Crystal & Symmetry & Functional & Result \\
\hline
CoAlCrBSe$_{6}$ & P$\bar{1}$, No. 2 & r²SCAN+rVV10 & mass density 5.20 g/cc; energy relative to the most stable decomposition products 146 meV per atom; cohesive energy (E$_{coh}$) 3.98 eV per atom \\
SrIn$_{2}$RuO$_{6}$ & P2$_{1}$/c, No. 14 & r2SCAN & formation energy from the elements -1.89 eV per atom \\
Ti$_{4}$MnInGa$_{2}$ (1 0 0) surface & P4/mmm, No. 123 & r2SCAN & surface energy 1.59 J/m2 \\
BeB$_{2}$C$_{2}$ & Pmc2$_{1}$, No. 26 & HSE06 & calculated E$_{gap}$ 0.95 eV \\